Calculated properties

1. MgZnO2 (Pmc21) with Ge on 12.5% of the Zn sites (2.6×10²¹ cm⁻³), ordered alloy, periodic array of neutral dopants, at the undoped r2SCAN lattice, site symmetry m, no spin-orbit coupling: TASK on r2SCAN geometries (remark: not checked against measurements; the host is distorted throughout the cell; another form is close in energy, and other methods may prefer it; one dopant per cell can't show mixed charge states) number of delocalized host-band carriers per dopant atom 0.00
2. [Ti(HPO4)2(OH)2(H2O)]²⁻ dissolved in water, octahedral, singlet, ligand bound by 3 phosphoryl O, protonated at phosphoryl O ×2; ligand, in any protonation state: phosphate: ωB97M-V/SMD//B3LYP-D4 with 12 explicit outer waters total intrinsic atomic orbital (IAO) charge on the outer waters -0.30 e
3. amorphous SiO2 with 4.1 OH per nm², band of the bend of OH bonded to Si (the 2nd highest in wavenumber of 3 such; one mode per cell) at the reacting site before the step O-H* + SiMe3(OMe) → O-SiMe2(OMe)* + CH4, 1.5 nm² cell: r2SCAN+rVV10 (remark: such values missed their lab check in r2SCAN+rVV10; one small patch, and a learned potential made the glass) harmonic normal-mode frequency 919 cm⁻¹
4. interstitial O atom near the interface of Al2SiO5 with GaN(0001), 0.4 Å into the amorphous Al2SiO5 from interface 2, the N face, (000-1), of GaN against Al2SiO5, bonded to 1 H + 1 N at charge 0, bonded to 2 Al at charge -2: TASK (remark: one site in one model; shallow levels aren't counted; includes a wider rearrangement of the stack; the defect moves or rebonds away from this site) stable defect charge at E_F − E_V = 0, with E_V that of GaN 0.00 e, stable charge state at the CBM of GaN -2 e
5. aqueous cleavage of the Si-Si bond of Si(OH)3-SiH2BH3⁻ (a cluster model of boron-doped silicon) by water, associative pathway in pure water, 3 extra explicit H2O: ωB97M-V/C-PCM//B3LYP-D4 (remark: this method missed its lab check; the change with temperature is unreliable) log10 k (Eyring, per bond, k in s⁻¹, 80 °C, pure water) -13.2, log10 k (Eyring, per bond, k in s⁻¹, 160 °C, pure water) -10.2
6. freestanding nanosheet of polar Pmn2_1-phase HfO2 with (100) faces and 8 cation layers, orientation given for a 3.4 × 5.1 × 3.8 Å bulk cell, each surface carrying 3 adsorbed H2O per 39 Å²: r2SCAN+rVV10 (remark: not checked against measurements; sensitive to the arrangement of H; the k-mesh can miss a band edge) electron affinity measured from the bulk E_C to the mean of the two surface vacuum levels 1.71 eV
7. diamond (carbon), B_{i}, q = -1: PBEsol (partly with r2SCAN force constants) + T-matrix (remark: not checked against measurements; from a small supercell, whose images affect the defect strongly) lowest resonant phonon-scattering frequency, sharp or broad, from the scattering phase shifts 11 THz
8. gaseous Se(OiPr)2, name: diisopropoxoselenium: binary-encounter-Bethe (BEB) theory on G0W0 levels//ωB97X-D3(BJ) (remark: not checked against measurements) electron-impact total ionization cross section (TICS) at 10 eV 0.328 Å², electron-impact total ionization cross section (TICS) at 12 eV 1.04 Å², electron-impact total ionization cross section (TICS) at 15 eV 3.34 Å², electron-impact total ionization cross section (TICS) at 20 eV 8.84 Å², electron-impact total ionization cross section (TICS) at 30 eV 16.9 Å², electron-impact total ionization cross section (TICS) at 50 eV 23.7 Å²